At the HSE06+D3 level, TiOCl [Pmmn] (remark: in its own antiferromagnetic order) shows a net magnetization of 0.00 μ_B/atom.